{"formula": "CoPdF6", "sg": "R-3", "case": "at 600 K", "xc": "r2SCAN+U", "phonon frequency at which cumulative κ_lat reaches 50% of the total [cm^-1]": 67, "phonon frequency at which cumulative κ_lat reaches 90% of the total [cm^-1]": 160}